gaseous RhCl(CO)2 was studied in PBE0-D3(BJ), where its shortest Rh–C(ligand) distance from the central Rh equals 1.792 Å, its d_max(Rh-C), central Rh to ligand C equals 1.854 Å, its central Rh to ligand Cl bond distance equals 2.231 Å, its IAO charge on the central Rh equals 0.44 e and its Bader charge of the central Rh atom equals 0.59 e. gaseous RhCp(CO)(PEt3) was studied in PBE0-D3(BJ), where its shortest centre–ligand Rh–C bond length equals 1.808 Å, its longest center-to-ligand Rh-C distance equals 2.301 Å, its distance from the central Rh to the ligand P atom equals 2.225 Å, its intrinsic atomic orbital charge on the central Rh equals 0.35 e and its QTAIM charge on the central Rh equals 0.23 e. Within PBE0-D3(BJ), gaseous Rh(EtCp)(chd) (chd: 1,3-cyclohexadiene) is found to have a shortest centre–ligand Rh–C bond length of 2.088 Å, a longest center-to-ligand Rh-C distance of 2.269 Å, an intrinsic atomic orbital charge on the central Rh of 0.69 e and a QTAIM charge on the central Rh of 0.47 e. Within ωB97X-D3(BJ), gaseous RhMe(CO)⁻ (doublet, anion of: carbonyl(methyl)rhodium) is found to have a minimum Rh–C distance between central atom and ligand of 1.824 Å, a maximum Rh–C distance (central atom to ligand) of 2.166 Å and a ∠C–Rh–C of 179 °. Within ωB97X-D3(BJ), gaseous Rh(CO)(CNMe)⁺ (singlet, cation of: carbonyl(methyl isocyanide)rhodium) (remark: a ground state's spin is unsure) is found to have a minimum Rh–C distance between central atom and ligand of 1.833 Å, a maximum Rh–C distance (central atom to ligand) of 1.890 Å and a ∠C–Rh–C of 86 °. gaseous RhCp(C2Me2)(CO)⁻ (doublet, rearranged, anion of: (2-butyne)(carbonyl)(cyclopentadienyl)rhodium) was studied in ωB97X-D3(BJ), where its shortest Rh–C interatomic distance equals 1.874 Å. Within ωB97X-D3(BJ), gaseous RhCp(PH3)⁻ (doublet, anion of: (cyclopentadienyl)(phosphine)rhodium) is found to have a minimum Rh–C distance between central atom and ligand of 2.335 Å, a maximum Rh–C distance (central atom to ligand) of 2.395 Å, a Rh–P separation of 2.132 Å and a ∠Cp–Rh–P of 152 °. gaseous Rh(EtCp)⁻ (quartet, anion of: (ethylcyclopentadienyl)rhodium) was studied in ωB97X-D3(BJ), where its minimum Rh–C distance between central atom and ligand equals 2.315 Å and its maximum Rh–C distance (central atom to ligand) equals 2.331 Å. gaseous Rh(EtCp)2⁻ (triplet, anion of: bis(ethylcyclopentadienyl)rhodium) was studied in ωB97X-D3(BJ) (remark: a ground state's spin is unsure), where its minimum Rh–C distance between central atom and ligand equals 2.290 Å, its maximum Rh–C distance (central atom to ligand) equals 2.571 Å and its EtCp-Rh-EtCp angle equals 180 degrees. Within ωB97X-D3(BJ), gaseous Rh(MeCp)⁺ (doublet, cation of: (methylcyclopentadienyl)rhodium) is found to have a minimum Rh–C distance between central atom and ligand of 2.113 Å and a maximum Rh–C distance (central atom to ligand) of 2.207 Å. gaseous RhCp(CO)(PF3)⁻ (doublet, anion of: carbonyl(cyclopentadienyl)(trifluorophosphine)rhodium) was studied in ωB97X-D3(BJ), where its minimum Rh–C distance between central atom and ligand equals 1.872 Å, its maximum Rh–C distance (central atom to ligand) equals 2.659 Å, its Rh–P separation equals 2.095 Å, its C–Rh–Ct angle (Ct = cyclopentadienyl centroid) equals 130 °, its θ(C–Rh–P) equals 96 ° and its ∠Cp–Rh–P equals 133 °. Within ωB97X-D3(BJ), gaseous Rh(allyl)(CO)2 (name: (allyl)dicarbonylrhodium) is found to have a minimum Rh–C distance between central atom and ligand of 1.895 Å, a maximum Rh–C distance (central atom to ligand) of 2.174 Å, a ∠C–Rh–C of 98 ° and a C-Rh-allyl angle of 131 degrees. Within ωB97X-D3(BJ), gaseous RhCp(C2H4)⁻ (doublet, anion of: (cyclopentadienyl)(ethylene)rhodium) is found to have a minimum Rh–C distance between central atom and ligand of 2.071 Å, a maximum Rh–C distance (central atom to ligand) of 2.339 Å and a C2H4-Rh-Cp angle of 161 degrees. gaseous Rh(allyl)(cod) (cod: 1,5-cyclooctadiene) was studied in PBE0-D3(BJ), where its shortest centre–ligand Rh–C bond length equals 2.136 Å, its longest center-to-ligand Rh-C distance equals 2.163 Å, its intrinsic atomic orbital charge on the central Rh equals 0.53 e and its QTAIM charge on the central Rh equals 0.40 e. Within ωB97X-D3(BJ), gaseous Rh(chd) (name: (1,3-cyclohexadiene)rhodium) is found to have a minimum Rh–C distance between central atom and ligand of 2.089 Å and a maximum Rh–C distance (central atom to ligand) of 2.209 Å. Within ωB97X-D3(BJ), gaseous RhCp(CNMe)⁺ (doublet, cation of: (cyclopentadienyl)(methyl isocyanide)rhodium) is found to have a minimum Rh–C distance between central atom and ligand of 2.003 Å, a maximum Rh–C distance (central atom to ligand) of 2.243 Å and a C–Rh–Ct angle (Ct = cyclopentadienyl centroid) of 132 °. Within ωB97X-D3(BJ), gaseous Rh(EtCp)(CO) (name: carbonyl(ethylcyclopentadienyl)rhodium) (remark: a ground state's spin is unsure) is found to have a minimum Rh–C distance between central atom and ligand of 1.846 Å, a maximum Rh–C distance (central atom to ligand) of 2.316 Å and a C-Rh-EtCp angle of 136 degrees.